At the AFQMC level, germanium disulfide (GeS2) [I41/amd, no. 141] shows an E_coh per atom of 3.353 eV/atom. As measured, GeS2 (phase not stated) has a cohesive energy of 3.63 eV per atom (heats of formation).

According to AFQMC, wurtzite SiGe has an E_coh per atom of 4.380 eV/atom.

According to AFQMC, Cd2SeTe [P3m1, no. 156] has an E_coh per atom of 2.430 eV/atom.

At the AFQMC level, cesium tetrafluoroaluminate (CsAlF4) [P4/mmm, no. 123] shows an E_coh per atom of 4.949 eV/atom.